Simulation summary

Crystal & Symmetry & Case & Method & Remark & Result \\
\hline
amorphous SiO2 surface with 4.1 OH groups per nm² & - & band of the Si-O stretch of O bonded to Hf and Si (one mode per cell) at the reacting site before the step O-H* + O-HfCl3* → (O)2HfCl2* + HCl (earlier: HfCl4 binds at O-H and loses Cl as HCl), 1.5 nm² per periodic cell & PBEsol & not checked against measurements; one small patch, and a learned potential made the glass & infrared intensity I⊥ (per cell, field perpendicular to the surface plane) 300 km/mol \\
AlN(10-10) passivated with one OH group on every outermost Al and one H atom on every outermost N & - & gain peak (mostly the rock of CH3 bonded to N; the lower in wavenumber of 2 such) in the infrared difference spectrum (after less before, reacting groups only, field normal to the surface, 20 cm-1 line width) of the step O-H* + Hf(NMe2)4 → O-Hf(NMe2)3* + HNMe2, 0.9 nm² per periodic cell & r²SCAN+rVV10 & noisy force constants; the product may have lower forms & harmonic normal-mode frequency 1079 1/cm \\
unpassivated GaAs(110) surface & - & reaction H2O → OH* + H* (dissociative adsorption), in-plane supercell area 1.35 nm² & r²SCAN+rVV10 & - & interatomic distance of the newly created H-As bond in the reaction product 1.54 Å; interatomic distance of the newly created O-Ga bond in the reaction product 1.79 Å \\
monoclinic ZrO2 & #14 & Ti_Zr-F_i complex, charge -1, atom: O with 3 Zr at 2.10 to 2.20 Å and 1 Ti at 2.56 Å, 2.6 Å from the defect & r2SCAN & - & QTAIM atomic charge of O in the ground state -1.32 e; Bader charge difference Δq of O (defective minus pristine crystal) 0.04 e \\